First-principles data

Formula & Symmetry & measured & Theory & Result \\
\hline
NiFeO(AsO$_4$) & C2/c, monoclinic & - & PBE+U & energy of formation -1.50 eV/atom \\
Ba$_4$Cu$_3$TeO$_{12}$ & C2/m, monoclinic & - & r2SCAN & net moment 0.00 μB/atom \\
Sr2CrReO6 & I4/m & saturation moment per atom 0.086 μB (double perovskite, 4.2 K, at 5 T, 76.7% B-site order) & r2SCAN & largest atomic moment 2.20 μB; magnetisation 0.10 T; size of the spin polarisation at Fermi level 100 % \\
SiS$_2$ & F222, orthorhombic & - & r2SCANh & net moment 0.00 μB/atom \\
La$_2$GaGe$_2$ & Immm, orthorhombic & - & r2SCAN & density 6.61 g/cm³; energy above competing phases 108 meV/atom; cohesive energy 4.47 eV/atom; states at Fermi level 0.61 per eV per atom \\
CsAuCl$_2$ & I4/mcm, tetragonal & - & HSE06 & calculated band gap 4.33 eV \\
PbBe4O5 & P-421m & - & r2SCAN+rVV10 & volume 9.5 Å³/atom \\
K4CuOF4 & P4/nmm & - & r2SCAN & volume 17.2 Å³/atom \\